crystal & space group & theory & result \\
\hline
NbLa2MgO6 & R-3 & GGA-PBEsol & C33 233.5 GPa; C44 32.49 GPa; Poisson's ratio νH in the Hill approximation 0.357; longitudinal sound velocity vl (polycrystalline) 5.868 km s⁻¹; shear sound speed (polycrystalline) 2.769 km s⁻¹; Debye temperature derived from elastic moduli 399.7 K \\
AuPdSrAs2 & P4/nmm & GGA-PBEsol & C33 144.5 GPa; C44 29.85 GPa; Poisson's ratio νH in the Hill approximation 0.363; longitudinal sound velocity vl (polycrystalline) 3.869 km s⁻¹; shear sound speed (polycrystalline) 1.796 km s⁻¹; Debye temperature derived from elastic moduli 220.5 K \\
MoW8 & I4/mmm & GGA-PBEsol & C33 535.6 GPa; C44 142.9 GPa; Poisson's ratio νH in the Hill approximation 0.294; longitudinal sound velocity vl (polycrystalline) 5.314 km s⁻¹; shear sound speed (polycrystalline) 2.869 km s⁻¹; Debye temperature derived from elastic moduli 381.1 K \\
Hf3ZrIr4Sb4 & P-42m & r²SCAN & C33 246.8 GPa; C44 64.31 GPa; formation energy referenced to the P-42m phases of HfIrSb and ZrIrSb 14.64 meV per atom; Poisson's ratio νH in the Hill approximation 0.308; longitudinal sound velocity vl (polycrystalline) 4.487 km s⁻¹; shear sound speed (polycrystalline) 2.365 km s⁻¹ \\
BaHCl & P4/nmm & GGA-PBEsol & C33 47.13 GPa; C44 19.38 GPa; Poisson's ratio νH in the Hill approximation 0.283; longitudinal sound velocity vl (polycrystalline) 3.807 km s⁻¹; shear sound speed (polycrystalline) 2.094 km s⁻¹; Debye temperature derived from elastic moduli 247.3 K \\
ZnAg3Sc2Mg2 & P-4m2 & GGA-PBEsol & C33 103.5 GPa; C44 55.09 GPa; Poisson's ratio νH in the Hill approximation 0.320 \\
CuIr3Hf4 & I4/mmm & GGA-PBEsol & C33 179.9 GPa; C44 68.20 GPa; Poisson's ratio νH in the Hill approximation 0.387 \\
Cu3Sc2 & I4/mmm & GGA-PBEsol & C33 143.7 GPa; C44 54.82 GPa; Poisson's ratio νH in the Hill approximation 0.334; longitudinal sound velocity vl (polycrystalline) 5.141 km s⁻¹; shear sound speed (polycrystalline) 2.566 km s⁻¹; Debye temperature derived from elastic moduli 344.7 K \\
GaAl4N5 & I-4 & GGA-PBEsol & C33 283.5 GPa; C44 172.1 GPa; Poisson's ratio νH in the Hill approximation 0.255; hardness (Vickers, empirical estimate) 17.47 GPa; longitudinal sound velocity vl (polycrystalline) 9.553 km s⁻¹; shear sound speed (polycrystalline) 5.476 km s⁻¹ \\
Nb3TaS8 & R-3m & rVV10 & C33 54.95 GPa; C44 4.52 GPa; frequency of the highest optical mode at Γ in the computed cell 370.8 cm^-1; formation energy referenced to the R-3m phases of TaS2 and NbS2 -2.212 meV per atom; Poisson's ratio νH in the Hill approximation 0.309 \\
WPd2Ag & P4/mmm & HSE & C33 220.2 GPa; C44 81.64 GPa; Poisson's ratio νH in the Hill approximation 0.320 \\
ZrY2P3 & I4/mmm & GGA-PBEsol & C33 272.4 GPa; C44 51.67 GPa; Poisson's ratio νH in the Hill approximation 0.229; longitudinal sound velocity vl (polycrystalline) 6.451 km s⁻¹; shear sound speed (polycrystalline) 3.826 km s⁻¹; Debye temperature derived from elastic moduli 461.6 K \\
Ca2Pd3Si & R-3m & GGA-PBEsol & C33 199.1 GPa; C44 26.14 GPa; Poisson's ratio νH in the Hill approximation 0.324 \\
Ni2MoW5 & P-4m2 & GGA-PBEsol & C33 578.0 GPa; C44 97.06 GPa; frequency of the highest optical mode at Γ in the computed cell 302.8 cm^-1; Poisson's ratio νH in the Hill approximation 0.304; longitudinal sound velocity vl (polycrystalline) 5.364 km s⁻¹; shear sound speed (polycrystalline) 2.845 km s⁻¹ \\
Ba2Ca2SbBiS & I4mm & GGA-PBEsol & C33 79.13 GPa; C44 15.44 GPa; Poisson's ratio νH in the Hill approximation 0.232; longitudinal sound velocity vl (polycrystalline) 3.735 km s⁻¹; shear sound speed (polycrystalline) 2.205 km s⁻¹; Debye temperature derived from elastic moduli 223.2 K \\
ZnPd4Pt4 & I4/mmm & GGA-PBEsol & C33 290.9 GPa; C44 89.35 GPa; Poisson's ratio νH in the Hill approximation 0.361; longitudinal sound velocity vl (polycrystalline) 4.508 km s⁻¹; shear sound speed (polycrystalline) 2.102 km s⁻¹; Debye temperature derived from elastic moduli 288.4 K \\
Ga2Co & I4/mmm & GGA-PBEsol & C33 212.2 GPa; C44 68.96 GPa; Poisson's ratio νH in the Hill approximation 0.296; longitudinal sound velocity vl (polycrystalline) 5.326 km s⁻¹; shear sound speed (polycrystalline) 2.869 km s⁻¹; Debye temperature derived from elastic moduli 390.6 K \\
Zr5Ti2N7 & I4/mmm & GGA-PBEsol & C33 578.9 GPa; C44 132.4 GPa; Poisson's ratio νH in the Hill approximation 0.241 \\
Mn4HfP2 & P42/mnm & GGA-PBEsol & C33 453.8 GPa; C44 147.8 GPa; Poisson's ratio νH in the Hill approximation 0.304; longitudinal sound velocity vl (polycrystalline) 6.746 km s⁻¹; shear sound speed (polycrystalline) 3.581 km s⁻¹; Debye temperature derived from elastic moduli 523.3 K \\
MoNbSi & P-62m & GGA-PBEsol & C33 335.6 GPa; C44 143.4 GPa; Poisson's ratio νH in the Hill approximation 0.280; longitudinal sound velocity vl (polycrystalline) 7.032 km s⁻¹; shear sound speed (polycrystalline) 3.889 km s⁻¹; Debye temperature derived from elastic moduli 521.8 K \\
Al3InN2P2 & P3m1 & GGA-PBEsol & C33 237.4 GPa; C44 39.96 GPa; Poisson's ratio νH in the Hill approximation 0.311; hardness (Vickers, empirical estimate) 6.944 GPa; longitudinal sound velocity vl (polycrystalline) 6.729 km s⁻¹; shear sound speed (polycrystalline) 3.524 km s⁻¹ \\
TiZr2Mg2 & I4/mmm & GGA-PBEsol & C33 98.88 GPa; C44 50.92 GPa; Poisson's ratio νH in the Hill approximation 0.269; longitudinal sound velocity vl (polycrystalline) 5.168 km s⁻¹; shear sound speed (polycrystalline) 2.906 km s⁻¹; Debye temperature derived from elastic moduli 348.2 K \\
Ni2TiSi2 & I4/mmm & HSE12 & C33 319.0 GPa; C44 77.61 GPa; Poisson's ratio νH in the Hill approximation 0.355 \\
MgSnP & P4/nmm & GGA-PBEsol & C33 70.42 GPa; C44 16.32 GPa; Poisson's ratio νH in the Hill approximation 0.305; longitudinal sound velocity vl (polycrystalline) 4.165 km s⁻¹; shear sound speed (polycrystalline) 2.205 km s⁻¹; Debye temperature derived from elastic moduli 247.8 K \\
Mo4Ta3 & R-3m & GGA-PBEsol & C33 352.9 GPa; C44 126.7 GPa; Poisson's ratio νH in the Hill approximation 0.313; longitudinal sound velocity vl (polycrystalline) 5.394 km s⁻¹; shear sound speed (polycrystalline) 2.813 km s⁻¹; Debye temperature derived from elastic moduli 370.3 K \\
TiWCu & P4/nmm & GGA-PBEsol & C33 320.4 GPa; C44 88.58 GPa; Poisson's ratio νH in the Hill approximation 0.296; longitudinal sound velocity vl (polycrystalline) 5.319 km s⁻¹; shear sound speed (polycrystalline) 2.862 km s⁻¹; Debye temperature derived from elastic moduli 391.8 K \\
BaMg2AgGa & I4mm & r²SCAN & C33 47.10 GPa; C44 18.05 GPa; Poisson's ratio νH in the Hill approximation 0.345; longitudinal sound velocity vl (polycrystalline) 3.534 km s⁻¹; shear sound speed (polycrystalline) 1.721 km s⁻¹; Debye temperature derived from elastic moduli 193.6 K \\
Ta3Zr2C5 & R-3m & GGA-PBEsol & C33 539.6 GPa; C44 241.5 GPa; Poisson's ratio νH in the Hill approximation 0.214 \\
Cs4BeP2 & R-3m & DFT-LDA & C33 39.71 GPa; C44 5.75 GPa; Poisson's ratio νH in the Hill approximation 0.311; longitudinal sound velocity vl (polycrystalline) 2.706 km s⁻¹; shear sound speed (polycrystalline) 1.416 km s⁻¹; Debye temperature derived from elastic moduli 142.2 K \\
SnPd4Sc2Mg & R-3m & GGA-PBEsol & C33 210.1 GPa; C44 35.95 GPa; Poisson's ratio νH in the Hill approximation 0.350; longitudinal sound velocity vl (polycrystalline) 4.769 km s⁻¹; shear sound speed (polycrystalline) 2.288 km s⁻¹; Debye temperature derived from elastic moduli 299.1 K \\
Ga2ZnCo3 & P4/mmm & GGA-PBEsol & C33 276.6 GPa; C44 132.1 GPa; Poisson's ratio νH in the Hill approximation 0.288; longitudinal sound velocity vl (polycrystalline) 5.923 km s⁻¹; shear sound speed (polycrystalline) 3.232 km s⁻¹; Debye temperature derived from elastic moduli 477.2 K \\
Au7InGe2 & I4/mmm & GGA-PBEsol & C33 135.3 GPa; C44 21.73 GPa; Poisson's ratio νH in the Hill approximation 0.453; longitudinal sound velocity vl (polycrystalline) 3.021 km s⁻¹; shear sound speed (polycrystalline) 0.883 km s⁻¹; Debye temperature derived from elastic moduli 113.2 K \\